Simulation summary

Task: estimate the RPBE on r2SCAN geometries result for interstitial Sn in TiC (Fm-3m) (remark: not checked against measurements; it pushes an atom of C off its site).
Answer: dissolution energy of Sn, referenced to bulk Sn 9.03 eV

Q: What does RPBE on rescaled rev-vdW-DF2 geometries give for outward N diffusion at the Al-terminated (110) surface of γ-TiAl (indices of the four-atom cell, 1.5 N atoms/nm², from its most stable site 2.15 to 5 Å deep to that up to 2.15 Å deep) (remark: not checked against measurements)?
A: The ZPE-uncorrected overall barrier is 2.08 eV.

Task: estimate the r2SCAN result for the Mg_Mo-C_i pair in cubic Mo (#229) (108-atom host supercell).
Answer: distance between the magnesium and carbon atoms in the most energetically favorable arrangement found 1.97 Å

Q: What does rev-vdW-DF2 give for the reaction (CH3)2NNH2* → CH3N(CH2)NH2* + H* on Ru(0001) precovered with 5.9 CH3 per nm² (1.02 nm² cell) (remark: this method missed its lab check on clean surfaces' barriers; any barrier to entering the layer is left out)?
A: The E$_{TS}$ relative to the gas-phase reactant is -0.44 eV.

Q: What does r2SCAN give for an O atom (bonded to 4 In; 3.49 Å from the defect) at an O vacancy holding one H (charge +1; as H on metal; the missing O was bonded to 3 In; nearest metals In at 2.0 Å, In at 2.3 Å, In at 2.3 Å, Zn at 3.0 Å and In at 3.4 Å) in amorphous In-Zn oxide (In:Zn = 5:1) (remark: such values missed their lab check; a learned potential made the glass)?
A: The nuclear quadrupole coupling constant C_Q of ¹⁷O is 2.59 MHz and the EFG asymmetry parameter η is 0.41.

Task: estimate the LC-ωPBE-D3(BJ)/SMD//B3LYP-D4 result for H$_{3}$PO$_{4}$-mediated Si–N bond breaking with H$_{3}$O⁺ participation in the Si(NH$_{2}$)$_{2}$F-N(SiH$_{3}$)$_{2}$ cluster model of SiN_x in aqueous media (with 3 extra water molecules treated explicitly, 1 mol L⁻¹ preassembled etchant, via an associative pathway) (remark: this method missed its lab check).
Answer: Gibbs free energy of the fifth transition state (2 H transfers) relative to the separated reactants at 25 °C -70.3 kJ/mol, ΔG(INT5, adduct) at 25 °C relative to separated reactants -104.1 kJ/mol, free-energy change at 25 °C on going from the separated reactants to the sixth transition state (cleavage of the Si-N bond) -76.6 kJ/mol and Gibbs free energy of the product complex relative to the separated reactants at 25 °C -101.0 kJ/mol

Q: What does RPBE give for B at the Ru(0001)/Ti(0001) coincidence interface (1.01 nm² of interface per solute atom, supercell with 16:13 surface cells, rotation angle 13.9°, in-plane strains in Ti of 2.2% and 2.2%) (remark: the same calculation in r2SCAN missed its lab check; an idealized interface, with no sites tried inside the Ti; the conductor would break within itself first)?
A: The solute-induced change in the work of separation per solute atom in the Rice-Wang model, solute on the Ti side after fracture (negative = embrittling) is 0.29 eV.

Q: What does r2SCAN+rVV10 give for the band of the N-H stretch of weakly hydrogen-bonded NH bonded to two Si (one mode per cell) at the reacting site after the step O-H* + SiMe3(NMe2) → O-SiMe3* + HNMe2 on β-phase Si$_{3}$N$_{4}$ (0001) surface with areal densities of 6.0 OH/nm² and 6.0 NH/nm² (1.5 nm² surface cell) (remark: such values missed their lab check in r2SCAN+rVV10; the product may have lower forms)?
A: The harm. freq. is 3530 1/cm and the harmonic wavenumber after deuteration (H → D) is 2578 1/cm.